Simulation summary

| Formula | System | Method | Remark | Binding energy (positive if bound) relative to 2 separate atoms of interstitial F 6.3 Å into the amorphous InGaZnO4 (Fermi level at the CBM of amorphous InGaZnO4) [eV] |
|---|---|---|---|---|
| an O vacancy with added 2 F near the interface of amorphous Al2O3 on amorphous InGaZnO4 | 6.6 Å into the amorphous InGaZnO4 from interface 2 | hybrid DFT (HSE06) | one site in one model; includes a wider rearrangement of the stack; not checked against measurements | 1.85 |